Computed values

Compound & Symmetry & System & Functional & Remark & Result \\
\hline
Ag₂CdZrS₄ & #121 & (100) biaxial strain, ε = -1% & hybrid DFT (HSE06) & - & unit-cell edge length c 11.62 Å; theoretical density 4.588 g/cm^3; mean nearest-neighbour (NN) spacing 2.472 Å; shortest S–neighbor distance in the first coordination shell 2.419 Å; longest S bond length in the first coordination shell 2.568 Å; strain component in the direction normal to (100) 1.484 % \\
Sc4TiO8 & C2/m & -1.5% biaxial strain in the (010) plane & DFT (r2SCAN) & - & mean atomic volume 11.9 Å³/atom \\
Sc₂AuCu & #225 & - & DFT-PBEsol & - & minimum optical phonon frequency ω_min at the Γ point (imaginary modes negative) 59.34 cm^-1 \\
RbNaNb2O6 & Pm & - & DFT (LDA) & doubtful: it includes the strain energy of another functional's geometry & formation enthalpy -2.88 eV per atom \\
InGa2BSb4 & Pm & +1% biaxial strain in the (001) plane & hybrid DFT (HSE06) & - & strain-induced change in total energy 2.051 meV atom⁻¹; avg. in-plane stress (+ = tension) 1.175 GPa \\
AlGa₂P₂Sb & #8 & (100) biaxial strain, ε = +2% & GW (G0W0 from HSE06) & - & theoretical bandgap energy 1.74 eV \\
CoGa₂Se₄ & #121 & (001) biaxial strain, ε = +0.75% & DFT (LDA) & - & max. atomic spin moment ms 2.034 μB \\
MnPd2PtO6 & Cmmm & - & PBEsol+SOC & - & total magnetic moment per atom 0.43 Bohr magnetons per atom \\